{"compound": "TlCuSe", "space_group": "Pnma, no. 62", "method": "r2SCAN+rVV10", "density ρ [g/cm3]": 8.37, "formation energy ΔEcp relative to the most competing phases [meV/atom]": 16, "E_coh [eV per atom]": 3.36}